DFT results

- amorphous Ga-Zn oxide (Ga:Zn = 5:1), Ga atom (bonded to 5 O; 3.15 Å from the defect) at interstitial H (charge -1; as H on metal; nearest metals Ga at 1.6 Å, Ga at 1.7 Å, Ga at 2.8 Å, Ga at 3.0 Å and Ga at 3.1 Å): DFT (r2SCAN) (remark: not checked against measurements; a learned potential made the glass; usually not the lowest form at this charge; without the cell's charged background, about 0.2 eV higher per unit of positive charge; with the core hole its sign may differ) initial-state Ga 1s core-level binding energy shift relative to the Ga average in the defect-free film 0.00 eV, initial-state Ga 1s core-level binding energy shift relative to the same atom in the defect-free structure -0.07 eV
- non-crystalline In-Ga oxide of metal composition In:Ga = 1:5, Ga atom (bonded to 4 O; 3.84 Å from the defect) at an O vacancy (charge +2; the missing O was bonded to 1 In and 2 Ga; nearest metals Ga at 2.1 Å, Ga at 2.4 Å, In at 2.5 Å, Ga at 3.6 Å and Ga at 3.6 Å): DFT (r2SCAN) (remark: not checked against measurements; a learned potential made the glass; includes a lasting rearrangement of the glass; without the cell's charged background, about 0.2 eV higher per unit of positive charge; with the core hole its sign may differ) initial-state Ga 1s core-level binding energy shift relative to the Ga average in the defect-free film 0.09 eV, initial-state Ga 1s core-level binding energy shift relative to the same atom in the defect-free structure -0.01 eV